First-principles data

PdNb2S6 (space group C2/m), Te substituting for S (site 2 of 3), 1 in 18 by rVV10 → substitution energy 1.12 eV